First-principles data

monoclinic PdAsSe$_{3}$ in P2$_{1}$/m, #11 by r2SCAN+rVV10 → mean Bader charge (Pd) 0.27 e, mean Bader charge (As) 0.53 e, mean Bader charge (Se) -0.27 e
monoclinic BaSn$_{4}$Bi$_{2}$ in C2/m, #12 by r2SCAN+rVV10 → mean Bader charge (Ba) 1.17 e, mean Bader charge (Sn) -0.11 e, mean Bader charge (Bi) -0.36 e
cubic Zr$_{3}$Ni$_{3}$Sb$_{4}$ in I$\bar{4}$3d, #220 by r2SCAN → mean Bader charge (Zr) 1.60 e, mean Bader charge (Ni) -0.80 e, mean Bader charge (Sb) -0.60 e
Ca2PtZn in P4/mmm by r2SCAN → mean Bader charge (Ca) 1.33 e, mean Bader charge (Pt) -1.65 e, mean Bader charge (Zn) -1.01 e
Na2MoO4 in Fd-3m by r2SCAN → mean Bader charge (Na) 0.89 e, mean Bader charge (Mo) 2.71 e, mean Bader charge (O) -1.12 e
monoclinic PaICl in C2/m, #12 by r2SCAN+rVV10 → mean Bader charge (Pa) 1.28 e, mean Bader charge (I) -0.55 e, mean Bader charge (Cl) -0.73 e
cubic TiVRuSn in F$\bar{4}$3m, #216 by r2SCAN → mean Bader charge (Ti) 1.24 e, mean Bader charge (V) 0.58 e, mean Bader charge (Ru) -1.52 e, mean Bader charge (Sn) -0.29 e
monoclinic Cs$_{2}$PbCd$_{2}$S$_{4}$ in C2/m, #12 by r2SCAN+rVV10 → mean Bader charge (Cs) 0.80 e, mean Bader charge (Pb) 1.04 e, mean Bader charge (Cd) 0.84 e, mean Bader charge (S) -1.08 e
orthorhombic YbCoC$_{2}$ in Amm2, #38 by r2SCAN → mean Bader charge (Yb) 1.64 e, mean Bader charge (Co) 0.22 e, mean Bader charge (C) -0.93 e
orthorhombic SmPtGe in Pmmn, #59 by r2SCAN → mean Bader charge (Sm) 1.63 e, mean Bader charge (Pt) -1.35 e, mean Bader charge (Ge) -0.28 e
Nb3TeI7 in P3m1 by r2SCAN+rVV10 → mean Bader charge (Nb) 1.24 e, mean Bader charge (Te) -0.51 e, mean Bader charge (I) -0.46 e
tetragonal LaMgIn$_{5}$ in P4/mmm, #123 by r2SCAN → mean Bader charge (La) 1.26 e, mean Bader charge (Mg) 1.50 e, mean Bader charge (In) -0.55 e
monoclinic RbCuMnCl$_{5}$ in C2/c, #15 by r2SCAN+U+rVV10 → mean Bader charge (Rb) 0.87 e, mean Bader charge (Cu) 0.97 e, mean Bader charge (Mn) 1.49 e, mean Bader charge (Cl) -0.67 e
triclinic C$_{16}$H$_{34}$Cu$_{2}$N$_{8}$O$_{2}$PtS$_{4}$ in P$\bar{1}$, #2 by r2SCAN+rVV10 → mean Bader charge (S) 0.26 e
hexagonal CeNi$_{5}$Sn in P6$_{3}$/mmc, #194 by r2SCAN → mean Bader charge (Ce) 1.41 e, mean Bader charge (Ni) -0.32 e, mean Bader charge (Sn) 0.20 e
C18H18N2O in P-1 by r2SCAN+rVV10 → mean Bader charge (C) 0.16 e, mean Bader charge (H) 0.05 e, mean Bader charge (O) -1.17 e, mean Bader charge (N) -1.30 e
Ga2Al2Sn in P4/mbm by r2SCAN → mean Bader charge (Ga) -0.56 e, mean Bader charge (Al) 0.58 e, mean Bader charge (Sn) -0.04 e
MgInAlO4 in P4122 by r2SCAN → mean Bader charge (Mg) 1.75 e, mean Bader charge (In) 1.93 e, mean Bader charge (Al) 2.56 e, mean Bader charge (O) -1.56 e
tetragonal Sc$_{4}$CON$_{2}$ in I4/mmm, #139 by r2SCAN → mean Bader charge (Sc) 1.84 e, mean Bader charge (C) -2.11 e, mean Bader charge (O) -1.48 e, mean Bader charge (N) -1.89 e
monoclinic AgPd$_{2}$Te$_{4}$ in P2/m, #10 by r2SCAN+rVV10 → mean Bader charge (Ag) 0.21 e, mean Bader charge (Pd) -0.15 e, mean Bader charge (Te) 0.02 e
tetragonal CeOS in P4/nmm, #129 by r2SCAN → mean Bader charge (Ce) 2.20 e, mean Bader charge (O) -1.20 e, mean Bader charge (S) -1.00 e
UIrGa5 in P4/mmm by r2SCAN → mean Bader charge (U) 1.25 e, mean Bader charge (Ir) -1.45 e, mean Bader charge (Ga) 0.04 e
tetragonal Y$_{2}$Ag$_{2}$Au in I4/mmm, #139 by r2SCAN → mean Bader charge (Y) 1.70 e, mean Bader charge (Ag) -0.78 e, mean Bader charge (Au) -1.84 e
tetragonal Ag$_{5}$Zn$_{4}$Ga in P4/mmm, #123 by r2SCAN → mean Bader charge (Ag) -0.29 e, mean Bader charge (Zn) 0.31 e, mean Bader charge (Ga) 0.19 e
tetragonal Y$_{2}$Sc$_{2}$Sn$_{2}$N in I4/mmm, #139 by r2SCAN → mean Bader charge (Y) 1.64 e, mean Bader charge (Sc) 1.53 e, mean Bader charge (Sn) -2.18 e, mean Bader charge (N) -1.98 e
monoclinic C$_{14}$H$_{17}$ClO$_{3}$S in P2$_{1}$, #4 by r2SCAN+rVV10 → mean Bader charge (C) 0.17 e, mean Bader charge (H) 0.09 e, mean Bader charge (O) -1.19 e, mean Bader charge (S) 0.04 e, mean Bader charge (Cl) -0.32 e
monoclinic AgZn(SO$_{4}$)$_{2}$ in C2/m, #12 by r2SCAN → mean Bader charge (Ag) 1.17 e, mean Bader charge (Zn) 1.52 e, mean Bader charge (S) 4.09 e, mean Bader charge (O) -1.36 e
rhombohedral Pd$_{3}$Te$_{2}$Se$_{6}$ in R$\bar{3}$, #148 by r2SCAN → mean Bader charge (Pd) 0.11 e, mean Bader charge (Te) 0.23 e, mean Bader charge (Se) -0.13 e
TaNb12Al3 in Pmmm by r2SCAN → mean Bader charge (Ta) -0.44 e, mean Bader charge (Nb) 0.11 e, mean Bader charge (Al) -0.30 e
monoclinic SnV$_{2}$Br$_{6}$ in C2/m, #12 by r2SCAN+U+rVV10 → mean Bader charge (Sn) 1.17 e, mean Bader charge (V) 1.35 e, mean Bader charge (Br) -0.64 e
SrLa2As2 in P4/mbm by r2SCAN+rVV10 → mean Bader charge (Sr) 0.90 e, mean Bader charge (La) 1.33 e, mean Bader charge (As) -1.78 e
tetragonal Ta$_{5}$Tc$_{3}$ in P4/mmm, #123 by r2SCAN → mean Bader charge (Ta) 0.64 e, mean Bader charge (Tc) -1.07 e